{"compound": "a-InGaZnO4 at a low density of 5.53 g/cm³", "system": "O atom (bonded to 1 In, 1 Ga and 1 Zn; 3.76 Å from the defect) at interstitial H (charge +1; as a hydroxyl; nearest metals Ga at 2.4 Å, In at 2.7 Å, Ga at 2.8 Å, Zn at 2.9 Å and Ga at 2.9 Å)", "method": "LAK on r²SCAN geometries", "remark": "such values missed their lab check; a learned potential made the glass", "quadrupole coupling C_Q of ¹⁷O [MHz]": 4.19}